{"compound": "Lu2Co3Ru3B4", "space_group": "Cmmm", "method": "r2SCAN", "remark": "doubtful: the cell and its end members may not have kept one structure", "enthalpy of mixing ΔH_mix from the P6/mmm end members LuCo3B2 and LuRu3B2 [meV atom⁻¹]": 29.01}